First-principles data

r2SCAN meta-GGA gives MgZnSeS in R3m a strongest infrared line of 346 cm-1, a strongest infrared line's intensity of 488 km/mol, a total infrared intensity of 1143 km/mol and a highest polar longitudinal frequency of 387 cm-1.
r2SCAN meta-GGA predicts that zircon-type BVO has a Frohlich coupling (hole) of 2.8 and a Frohlich coupling (electron) of 4.5.
r2SCAN+rVV10 gives TmBi in Fm-3m a rms displacement along one axis at 298 K (Tm) of 0.092 Å and a rms displacement along one axis at 298 K (Bi) of 0.084 Å.
PBEsol with spin–orbit coupling predicts that TiP-type HfAs has a superconducting temperature at other mu star (0.10) of 0.00 K and a superconducting temperature at other mu star (0.16) of 0.00 K.
r2SCAN meta-GGA gives calcium orthotellurate in R-3, No. 148 a rms displacement along one axis at 298 K (Ca) of 0.088 Å, a rms displacement along one axis at 298 K (Te) of 0.057 Å and a rms displacement along one axis at 298 K (O) of 0.097 Å.
r2SCAN meta-GGA predicts that MgCr2SnSe6 in R3 has a rms displacement along one axis at 0 K (Mg) of 0.060 Å, a rms displacement along one axis at 0 K (Cr) of 0.043 Å, a rms displacement along one axis at 0 K (Sn) of 0.038 Å and a rms displacement along one axis at 0 K (Se) of 0.041 Å.
r2SCAN with spin–orbit coupling predicts that holes in HgIn2S4 in Fd-3m (remark: The undoped crystal's own electrons and holes change the coefficient by 10 μV/K or more up to 10¹⁹ per cm³ at 900 K, and the second set's often at heavier doping and lower temperature too. Those values hang on the gap, and on giving electrons and holes the same relaxation time. r2SCAN usually makes a gap too narrow. HSE06 gives these bands a gap of 1.42 eV) has a Seebeck coefficient at 900 K (doping 1e+18 per cm³) of 114 μV/K, a Seebeck coefficient at 900 K (doping 1e+19 per cm³) of 600 μV/K, a Seebeck coefficient at 900 K (doping 1e+20 per cm³) of 417 μV/K and a Seebeck coefficient at 900 K (doping 1e+21 per cm³) of 220 μV/K.
r2SCAN meta-GGA gives YAgW2O8 in C2/m, No. 12 (T/K = 600) a median free path (heat carriers) of 1.1 nm, a median speed (heat carriers) of 1.6 km/s and a median lifetime (heat carriers) of 0.83 ps.
r2SCAN meta-GGA gives Ga2Al2Sb2O9 in Pbam, No. 55 (T/K = 600) a frequency below which heat is carried (50%) of 62 cm-1 and a frequency below which heat is carried (90%) of 442 cm-1.
r2SCAN meta-GGA gives LuTa7O19 in P-6c2, No. 188 (T/K = 300) a lattice thermal conductivity within one 100 nm grain (a) of 1.3 W/(m K), a lattice thermal conductivity within one 100 nm grain (b) of 1.3 W/(m K) and a lattice thermal conductivity within one 100 nm grain (c) of 2.2 W/(m K).
r2SCAN meta-GGA predicts that gadolinium pyrosilicate in C2/m, No. 12 has a formation energy of -3.4 eV/atom.
r2SCAN meta-GGA predicts that Mn2CrGeS6 in R3, No. 146 (T/K = 600) has a median free path (heat carriers) of 14 nm, a median speed (heat carriers) of 2.9 km/s and a median lifetime (heat carriers) of 3.9 ps.